tungsten disilicide, (110)-oriented film, thickness of about 9 Å, with substitution of the outermost W by Mo / PBEsol / average nearest-neighbor distance 2.529 angstrom / distance between the outermost atomic planes 6.821 angstrom / distance from a substituent to the closest unsubstituted atom of the slab 2.498 angstrom